Computed values

hexagonal Ti3MoW2Se12 (P-62m)
functional: PET-OMat-S (machine-learned potential)
remark: doubtful: it includes the strain energy of another functional's geometry
energy of mixing from TiMoSe4 and TiWSe4 in the P-6m2 structure: 0.342 meV/atom